Simulation summary

F-43m CdTe host with iodine incorporated at 3.12% of the tellurium lattice positions (4.5×10²⁰ cm⁻³), periodic array of neutral dopants, at the undoped r2SCAN+rVV10 lattice, no spin-orbit coupling by HSE06 on r2SCAN geometries (remark: not checked against measurements) -> doping-induced valence band edge shift (aligned at the host cores) -0.060 eV, retained spectral weight at the valence band maximum (VBM) 98 %, I contribution to the valence band maximum 0.8 %, CBM energy of the doped crystal relative to the pristine CBM, after alignment at the host cores -0.090 eV, unfolded weight at the conduction band edge Ec 100 %, I character at the bottom of the conduction band 1.0 %
P4̅m2 InAlP2 with Si at 1.4×10²¹ cm⁻³ on 6.25% of P sites, ordered alloy, periodic array of neutral dopants, at the undoped r2SCAN lattice, no spin-orbit coupling by r²SCAN (remark: not checked against measurements) -> doping-induced valence band edge shift (aligned at the host cores) 0.291 eV, retained spectral weight at the valence band maximum (VBM) 79 %, Si contribution to the valence band maximum 12 %, CBM energy of the doped crystal relative to the pristine CBM, after alignment at the host cores 0.063 eV, unfolded weight at the conduction band edge Ec 99 %, Si character at the bottom of the conduction band 1.2 %